formula  theory  B_0 [GPa]
rock-salt SnAs  PBE  64